Q: What does r2SCAN give for the GaRh₂Ge₂ (011̄1) surface (space group P3̄m1)?
A: The surface energy γ is 1.0 J m⁻².